Calculated properties

Calculations on monoclinic Au4Sr5 (space group P21/c, no. 14) with DFT-r2SCAN yield an intermediate-to-maximum principal plasma frequency ratio of 0.90.
With DFT-r2SCAN, we obtain for trigonal Pb3MgLi2 (space group P-3m1, no. 164) an intermediate-to-maximum principal plasma frequency ratio of 0.99.
With r²SCAN+rVV10, we obtain for cubic CdPo (cadmium polonide) (space group F-43m, no. 216) (remark: only rough, in a semimetal) an intermediate-to-maximum principal plasma frequency ratio of 1.
Calculations on orthorhombic Li2Sb (space group Pmmn, no. 59) with DFT-r2SCAN yield an intermediate-to-maximum principal plasma frequency ratio of 0.33.
Calculations on hexagonal NbSnS2 (space group P63/mmc, no. 194) with r²SCAN+rVV10 yield an intermediate-to-maximum principal plasma frequency ratio of 1.
With DFT-r2SCAN, we obtain for SrPd2As2 (space group I4/mmm) an intermediate-to-maximum principal plasma frequency ratio of 0.77.
Calculations on cubic SnLi3 (space group Fm-3m, no. 225) with DFT-r2SCAN yield an intermediate-to-maximum principal plasma frequency ratio of 1.
Calculations on rhombohedral Sn2Al3Zn3Li12 (space group R3m, no. 160) with DFT-r2SCAN yield an intermediate-to-maximum principal plasma frequency ratio of 1.
With DFT-r2SCAN, we obtain for rhombohedral MgCu3S8 (space group R-3, no. 148) an intermediate-to-maximum principal plasma frequency ratio of 1, an imaginary part of the interband dielectric function averaged over 800–2500 nm of 11.6, an average 700–1350 nm optical absorption per particle volume for a small spherical nanoparticle in water of 25.0 μm² per μm³ and an average 400–700 nm optical absorption per particle volume for a small spherical nanoparticle in water of 7.7 μm² per μm³.
With DFT-PBEsol, we obtain for SnSbTe (space group P3m1) (wavelength: 300, thickness: 10) (remark: only rough, in a semimetal) an intermediate-to-maximum principal plasma frequency ratio of 1.
With DFT-r2SCAN, we obtain for half-Heusler NiMgSb an intermediate-to-maximum principal plasma frequency ratio of 1.
With DFT-r2SCAN, we obtain for cubic RhLi2Sb (space group F-43m, no. 216) an intermediate-to-maximum principal plasma frequency ratio of 1, an imaginary part of the interband dielectric function averaged over 800–2500 nm of 11.5, an average 700–1350 nm optical absorption per particle volume for a small spherical nanoparticle in water of 8.5 μm² per μm³ and an average 400–700 nm optical absorption per particle volume for a small spherical nanoparticle in water of 44.6 μm² per μm³.